First-principles data

Crystal	Functional	Remark	log₁₀ of the forward rate constant kf (s⁻¹) at 200 °C	log₁₀ of the forward rate constant kf (s⁻¹) at 300 °C	log₁₀ of the forward rate constant kf (s⁻¹) at 400 °C	log10 of the reverse rate coefficient in s⁻¹ per surface site at 300 °C, for unit coverages of the reacting species	log10 of the reactive uptake coefficient per gas-surface collision at T = 300 °C
decomposition of surface-bound CH3CH(CH3)OH to surface-bound CH3CH(CH2)OH and hydrogen adatom on Mo(110)	harmonic transition-state theory on optB88-vdW//rev-vdW-DF2	the same calculation in rev-vdW-DF2 missed its lab check on barriers	5.8	6.9	7.7	2.9	-0.9